DFT results

Bi₃SrO₆ (R3̄) by DFT-PBEsol => magnetic moment 0.00 μB per atom